Formula & Symmetry & Functional & net magnetic moment μ [μB per atom] \\
\hline
Ni$_2$HfO$_4$ & Pnma, #62 & r²SCAN+U & 0.00 \\
Pb$_5$O$_4$ & P4/nmm, #129 & r²SCAN+rVV10 & 0.00 \\